{"formula": "Mo6AlGe", "sg": "Pm-3", "xc": "DFT-r2SCAN", "remark": "doubtful", "energy of mixing from Mo3Ge and Mo3Al in the Pm-3n structure [meV/atom]": -14.15}